crystal & symmetry & system & method & remark & result \\
\hline
amorphous In-Zn oxide (In:Zn = 1:3) & - & O atom (neighbours Zn at 1.95 Å (which has 4 O), Zn at 2.00 Å (4 O), Zn at 2.02 Å (4 O), Zn at 2.12 Å (3 O); 3.7 Å from the defect) at an O vacancy (charge 0; the missing O was bonded to 2 In and 2 Zn; nearest metals In at 1.4 Å, Zn at 2.1 Å, In at 2.7 Å, Zn at 3.2 Å and Zn at 3.3 Å) & LAK on r2SCAN geometries & such values missed their lab check; a learned potential made the glass; includes a lasting rearrangement of the glass & nuclear quadrupole coupling constant C_Q of ¹⁷O 1.45 MHz; asymmetry parameter of the nuclear quadrupole interaction 0.85 \\
clean (0001) facet of Co & - & reaction Hf(NMe2)4 → C8H23HfN4* + H* (by C-H scission; Hf(NMe2)4 = tetrakis(dimethylamido)hafnium) at a full inhibitor layer of acetylacetone (enol) (bound by Hacac → C5H7O2* + ½ H2; 2.7 per nm²), 1.47 nm² slab cell, gas phase at 10 Pa & transition-state theory on optB88-vdW//r2SCAN+rVV10 & not checked against measurements; a product has no bond to the surface, and might desorb; from a constrained structure, not a true saddle; the inhibitors move aside, over an unknown barrier; with estimated vibrations & log10 k$_r$ (reverse reaction, k$_r$ in s⁻¹) at 250 °C 10.5 \\
rhodium aluminide (100) & Pm$\bar{3}$m, No. 221 & outer planes as cut: Al/Rh/Al/Rh at depths of 0.0/1.5/3.0/4.5 Å & r2SCAN+rVV10//rev-vdW-DF2 & not checked against measurements & workfunction 4.10 eV \\
alpha-cristobalite SiO$_2$ (101) surface, single silanol coverage 4.9 /nm² & - & reaction O-SiH(NMe2)2* + H2O → O-SiH(NMe2)(OH)* + HNMe2 (co-reactant's ligand exchange; following O-H* + SiH(NMe2)3 → O-SiH(NMe2)2* + HNMe2; the grafted Si is bonded to one O of the surface), A = 1.63 nm² per surface cell & ωB97M-V//r2SCAN+rVV10 & not checked against measurements; other bonds change too & reaction energy ΔE, separated reactants → separated products -0.39 eV \\
bare Ru(0001) & - & N atom (bonded to N, and to Ru of the surface) of intact adsorbed N2, coverage 0.99 per nm² & RPBE ΔSCF on r2SCAN+rVV10 geometries & not checked against measurements & N 1s core-electron binding energy shift (ΔCEBE) from N-bound N in N$_2$ vapor, vacuum-referenced by adding the adsorbate-free surface's work function -4.69 eV \\
interstitial H near the interface of amorphous HfO2 on amorphous Al2O3 & - & 4.6 Å into the amorphous Al2O3 from interface 2, bonded to 1 O at charge +1, bonded to 2 Al at charge -1 & HSE06 & one site in one model; this method missed its lab check; includes rebonding & ΔQ (+1/-1) 11.0 amu^½ Å \\
m-hafnium(IV) oxide & - & substitutional In impurity at the Hf site, net spin moment: 1 μB for charge 0, 0 μB for charge -1 & DD-r2SCAN & the same atoms are lower as another defect; such values missed their lab check & vertical transition energy for radiative electron capture, initial charge state 0 4.05 eV \\
indium zinc oxide (amorphous, 1 In per 1 Zn) & - & O atom (bonded to 4 In; 2.72 Å from the defect) at an O vacancy (charge +2; the missing O was bonded to 4 In; nearest metals In at 2.3 Å, In at 2.3 Å, In at 2.3 Å, In at 2.5 Å and In at 3.3 Å) & r²SCAN & not checked against measurements; a learned potential made the glass; the structure isn't a minimum in HSE06; includes a lasting rearrangement of the glass; without the cell's charged background, about 0.2 eV higher per unit of positive charge; with the core hole its sign may differ & initial-state O 1s core-level shift (CLS) from the mean O binding energy in the defect-free film -0.53 eV; initial-state O 1s core-level binding energy shift relative to the same atom in the defect-free structure -0.50 eV \\
NiCp(NO) adsorbed on Ni/Si-terminated NiSi(010) (axes b < a < c) & - & - & rev-vdW-DF2 & - & nearest surface Si distance from adsorbate Ni 2.35 Å; shortest bond between an Ni atom of the adsorbate and an Ni atom of the surface 2.59 Å; nearest surface Si distance from adsorbate N 1.84 Å; nearest surface Ni distance from adsorbate N 2.01 Å; nearest surface Si distance from adsorbate O 1.73 Å; length of the longest Ni-C bond within the adsorbed species 2.17 Å \\
α-aluminum(III) oxide & R$\bar{3}$c, No. 167 & substitutional Pd impurity at the Al site, defects of charge +1 at 1 × 10²⁰ cm⁻³, no scattering by free electrons or holes & r2SCAN + T-matrix and Boltzmann transport & this method missed its lab check on dopants that give free carriers; the defect's scattering is probably a little low & 300 K lattice thermal conductivity k$_{⊥c}$ 30.8 W/(m K); lattice thermal conductivity along the c axis at 300 K 31.7 W/(m K) \\
prereactive complex (MoOF$_4$ + Si(OH)(CH$_3$)(OSiH$_3$)$_2$ → MoO(OSi(CH$_3$)(OSiH$_3$)$_2$)F$_3$ + HF, gas phase) & - & singlet; second reactant: a molecular model of a silanol beside a methyl; surface modeled: a low-k organosilicate & ωB97X-D3(BJ) & - & d(H–F) for the bond formed by the reaction 2.58 Å; bond order (Mayer) of the H–F bond formed on going from reactants to products 0.00 \\
F on O's site in amorphous InGaZnO4 of low density (5.24 g/cm³) & - & at an O site originally bonded to Ga at 1.87 Å, In at 2.11 Å, In at 2.15 Å & HSE06 & a learned potential made the glass; not checked against measurements; one site in one model; in a larger cell the conduction band may take its electrons & transition level (1-/1+) below E$_c$ -0.66 eV \\
V_O near the a-ZrO$_2$/a-Al$_2$O$_3$ interface & - & 1.9 Å into the amorphous Al2O3 from interface 1, total charge +1, reaction: H in the O vacancy → the vacancy + H on a nearby anion & HSE06 + transition-state theory with a kT/h prefactor & one path at one site in one model; the products have a lower arrangement; not checked against measurements & decadic logarithm of the ZPVE-corrected rate constant of the reverse reaction in s⁻¹ at 125 °C -0.7; decadic logarithm of the ZPVE-corrected rate constant of the reverse reaction in s⁻¹ at 400 °C 5.1 \\
F-loss channel forming CFI$_2$⁻ in DEA to gaseous CF$_2$I$_2$ & - & - & B2GP-PLYP-D3(BJ)//ωB97X-D3(BJ) & not checked against measurements & 0 K thermochemical limit for the reaction 2.20 eV \\
amorphous Ga-Zn oxide (Ga:Zn = 1:5) & - & Ga atom (neighbours O at 1.83, 1.84, 1.87 and 1.93 Å; nearest metal Zn at 2.87 Å), defect-free, quenched sample 1 & LAK ΔSCF on r2SCAN geometries & not checked against measurements; a learned potential made the glass & Ga 2p core-level binding energy shift relative to the Ga average in the defect-free film 0.10 eV \\
tetragonal (P42/nmc) HfO2 with uncompensated vacancies on 3.12% of the O sites & - & clamped to the polar phase's (111) plane at 0% biaxial strain, in its own lowest orientation, Hf32O62 cell & r2SCAN+rVV10 & this method missed its lab check; functionals disagree widely & ⟨ε^S⟩, static relative permittivity 51.1; out-of-plane static permittivity at fixed strain, fourfold axis about 55° from the film normal 51.7; lowest principal static κ at fixed strain 17.9; intermediate principal low-frequency dielectric constant at constant strain, ionic plus electronic 66.7; highest principal static k value at fixed strain 68.6 \\
substitutional Al at the Mo site 1.7 Å below the Si-terminated (10$\bar{1}$1) surface of hexagonal MoSi$_2$ & - & optimized geometry has Al off its nominal site & rev-vdW-DF2 & - & vertical position of Al above the clean surface's outermost atoms -0.04 Å; off-site relaxation distance of aluminum 1.83 Å; Al–Si nearest-neighbour distance 2.46 Å; Al–Mo nearest-neighbour distance 2.72 Å; net Bader charge of Al 1.31 e; largest atomic displacement in the host lattice 0.34 Å \\
interstitial hydrogen near the interface between SiO$_2$ and Si(110) & - & 2.2 Å into Si, measured from interface 1, 2 Si bonds (q = +1), 1 Si bonds (q = -1) & HSE06 & one site in one model; this method missed its lab check & isotropic part of the 29Si hyperfine tensor at the atom with the largest spin, charge state 0 -116.7 MHz \\
hafnium(III) nitride & Fm$\bar{3}$m, No. 225 & F at a vacancy trap on the Hf sublattice, F adjacent to 3 Hf and 4 N, including the cost of creating the Hf vacancy, relative to gas-phase F$_2$ and pure hafnium & RPBE on rescaled r2SCAN geometries & not checked against measurements & solution energy E$_{sol}$ excluding zero-point energy 0.26 eV; solution energy including r2SCAN zero-point energy 0.32 eV \\
TlAu$_3$Rb$_2$ & Pmma, No. 51 & r2SCAN-optimized geometry with lattice parameters a < b < c & r2SCAN + spin-orbit coupling & - & G/A (ballistic) across (111) 0.0652 ×10¹⁵ S/m² \\
CdTe & F-43m & intrinsic stacking fault on (111), in a short supercell & PBEsol on r2SCAN geometries & the same calculation in r2SCAN missed its lab check on alloys & planar fault energy 11.3 mJ/m² \\
an adlayer of atomic C on Ni(111) & - & 0.85 nm² cell & RPBE//rev-vdW-DF2 & not checked against measurements; the surface itself rearranges; at best metastable in rev-vdW-DF2; may be far too high, as forms that rebuild the surface were set aside & average formation energy per adsorbate at a coverage of 11.8 nm⁻², relative to gas-phase CH$_4$ and H$_2$ 2.13 eV \\
Sn/1H-NbS$_2$ monolayer with one upper-face S monovacancy (one Sn atom, no substrate) & - & - & rev-vdW-DF2 & the same calculation in r2SCAN+rVV10 missed its lab check & binding strength at the deepest site, measured from the isolated atom (positive if bound) 3.63 eV; transition-state energy relative to the isolated atom, for passage through the sheet 0.52 eV; most favorable site energy measured from bulk tin -0.33 eV; ΔE$_{TS}$ for passing through the sheet (ref. bulk Sn) 3.81 eV; ΔE at the most stable site, relative to an adatom on the defect-free sheet 0.62 eV; saddle-point energy for permeation through the sheet, relative to an adatom on the pristine sheet 4.77 eV \\
gaseous AlCl2(NEtMe)⁺ & - & doublet, cation of: dichloro(ethylmethylamido)aluminium & ωB97X-D3(BJ) & - & distance from central Al to ligand Cl 2.040 Å; aluminum–nitrogen distance 1.907 Å; bond angle ∠(Cl–Al–Cl) 133 degrees; angle subtended at Al by Cl and N 113 degrees \\